[HSEsol] Fr2HCl (space group No. 166): theoretical E_gap = 3.5 eV
[r2SCAN] Ca3Ag2Al9 (space group No. 12), Ge substituting for Al (Ge_{Al}) (8-fold site), 1 out of 18: substitutional energy = 0.3 eV
[LDA+SOC] Ti4Pt4GeSi3 (space group No. 121), As substituting for Si (As_{Si}) (site 2 of 2), 1 out of 6: substitutional energy = 1.1 eV
[r2SCAN] CoPd3Se6 (space group No. 148): elastic constant C33 = 69.60 GPa, elastic constant C44 = 20.27 GPa, polycrystalline Poisson's ratio ν (Hill average) = 0.333, polycrystalline longitudinal sound velocity = 3.744 km/s, transverse sound velocity v_t of the polycrystalline aggregate = 1.874 km/s, Debye temperature Θ_D from the average sound velocity = 231.7 K
[optPBE-vdW] BaCaZnP2 (100) surface (space group No. 36), 6.3 Å thick film: theoretical direct gap E_g,dir = 0.675 eV
[HSE03] Zr2NbAu (space group P4/mmm), (110) surface, 9.7 Å film: density of electronic states g(E) within roughly 0.2 eV on either side of the Fermi level = 0.980 states/eV per atom
[r2SCAN] RhCo2Pt (space group P4/mmm), neutral H interstitial, 32-atom cell: density of electronic states g(E) within roughly 0.4 eV on either side of the Fermi level = 0.803 states/eV per atom, degree of spin polarisation around E_F = -54.09 %, M_tot per cell = 43.52 μ_B, largest local spin magnetic moment μ_spin = 2.193 μ_B
[PBEsol] ScInGaCrO6 (space group No. 146): bulk modulus K = 198 GPa
[PBEsol] CsHgBrI2 (001) surface (space group No. 11), 8.2 Å thick film: surface formation energy = 0.1 J m-2
[r2SCAN] IrZnIn2 (space group P63/mmc), (11-20) surface, 11.1 Å film: surface formation energy = 1.1 J m-2
[r2SCAN] Ta4WMo (110) surface (space group No. 123), 9.1 Å thick film: density of electronic states g(E) within roughly 0.2 eV on either side of the Fermi level = 0.834 states/eV per atom
[PBEsol] MnRhBi3 (space group No. 12): density of electronic states g(E) within roughly 0.4 eV on either side of the Fermi level = 0.567 states/eV per atom, degree of spin polarisation around E_F = -10.50 %, largest local spin magnetic moment μ_spin = 3.944 μ_B
[PBEsol] Rh5NiIn6 (space group P2/m), (001) surface, 13.7 Å film: surface formation energy = 1.2 J m-2
[PBEsol] double perovskite Ba2HoNbO6, Rb substituting for Ba (Rb_{Ba}), 1 out of 8: M_tot per cell = 17 μ_B, largest local spin magnetic moment μ_spin = 3.960 μ_B
[HSE06] Ca2HfPt7P3 (space group No. 119), neutral Pt vacancy defect (v_{Pt}) (site 1 of 4), calculated in a cell of 26 atoms: density of electronic states g(E) within roughly 0.4 eV on either side of the Fermi level = 0.252 states/eV per atom
[r2SCAN] In2FeRuGa2 (space group No. 38): density of electronic states g(E) within roughly 0.4 eV on either side of the Fermi level = 0.623 states/eV per atom, degree of spin polarisation around E_F = -23.10 %, largest local spin magnetic moment μ_spin = 2.135 μ_B